Computed values

Task: estimate the r2SCAN result for Ga2AlP2As in No. 44.
Answer: longest distance from As to its first shell of neighbours 2.451 Å

Task: estimate the r2SCAN result for ordered In0.25Al0.5Ga0.25As0.5Sb0.5 in No. 6 ((010) in-plane biaxial strain of -1.5%).
Answer: longest distance from As to its first shell of neighbours 2.615 Å and strain normal to the (010) plane 1.046 %

Q: What does r2SCAN give for ordered Ga0.5Al0.5As0.5Sb0.5 in No. 25?
A: The longest distance from As to its first shell of neighbours is 2.510 Å.

Q: What does r2SCAN give for IrAsTe in No. 31 ((100) in-plane biaxial strain of -2%)?
A: The longest distance from As to its first shell of neighbours is 2.633 Å and the strain normal to the (100) plane is 1.400 %.

Q: What does r2SCAN give for ordered Ga0.25Al0.75P0.25As0.75 in No. 38 ((001) in-plane biaxial strain of +1.5%)?
A: The longest distance from As to its first shell of neighbours is 2.478 Å and the strain normal to the (001) plane is -1.413 %.

Task: estimate the r2SCAN result for B3AlP3As in Amm2 (at 3 GPa).
Answer: longest distance from As to its first shell of neighbours 2.253 Å and change in volume -2.244 %

Q: What does HSE06 give for ordered Ga0.25Al0.75Sb0.75As0.25 in No. 25?
A: The longest distance from As to its first shell of neighbours is 2.539 Å.

Task: estimate the HSE06 result for BAlAs2 in Pmm2 (+3% biaxial strain in the (001) plane).
Answer: longest distance from As to its first shell of neighbours 2.455 Å and strain normal to the (001) plane -2.317 %

Task: estimate the HSE06 result for Cd2Ge2AsP3 in C2 (-1% uniaxial strain along [100]).
Answer: longest distance from As to its first shell of neighbours 2.640 Å and mean transverse strain 0.299 %

Task: estimate the r2SCAN result for ordered In0.25Ga0.75Sb0.75As0.25 in No. 25 (-0.75% uniaxial strain parallel to [100]).
Answer: longest distance from As to its first shell of neighbours 2.541 Å and mean transverse strain 0.171 %

Q: What does HSE06 give for Li6YLuAs4 in No. 12 ((100) in-plane biaxial strain of +3%)?
A: The longest distance from As to its first shell of neighbours is 3.055 Å and the strain normal to the (100) plane is -1.002 %.

Task: estimate the r2SCAN result for niobium diarsenide (NbAs2) in No. 12 ((100) in-plane biaxial strain of +1.5%).
Answer: longest distance from As to its first shell of neighbours 3.049 Å and strain normal to the (100) plane -0.808 %

Q: What does r2SCAN give for In6GaAs3Sb4 in No. 8 (external pressure of 4 GPa)?
A: The longest distance from As to its first shell of neighbours is 2.622 Å and the change in volume is -6.762 %.

Task: estimate the HSE06 result for InGa3P3As in Amm2 (+1% uniaxial strain along [001]).
Answer: longest distance from As to its first shell of neighbours 2.489 Å and mean transverse strain -0.309 %

Task: estimate the r2SCAN result for Al3AsSb2 in No. 44.
Answer: longest distance from As to its first shell of neighbours 2.517 Å

Q: What does r2SCAN give for Cs2AuAs in Cmcm (at 8 GPa)?
A: The longest distance from As to its first shell of neighbours is 2.471 Å and the change in volume is -21.85 %.